At the HSE06 hybrid DFT level, a vacancy of Ga next to interstitial H in wurtzite GaN (P63mc) (charge +1, spin 3/2, about Cs symmetry, nucleus: Ga with 4 N at 1.93 to 1.95 Å, 1.94 Å from the atom with the most spin) (remark: a state with opposed spins is lower; the ground state is unsure; the isotropic part lacks core polarization) shows an isotropic hf interaction constant a of ⁶⁹Ga of -33.0 MHz and a Ga-69 dipolar hyperfine constant A_dip (A∥ = A_iso + 2A_dip) of -0.22 MHz.